Simulation summary

1. MgFe6Ge4 (R-3m, no. 166): PBEsol+DMFT largest lasting magnetic moment of any d shell in the paramagnetic regime 1.280 μB, maximum instantaneous local moment of a d shell 2.061 μB, quasiparticle mass enhancement 3.044
2. Sc5Ru4Ga (P4/mmm, no. 123), neutral Sc monovacancy (site 3 of 3), 40-atom cell, from the pure elements: PBEsol E_f 3.43 eV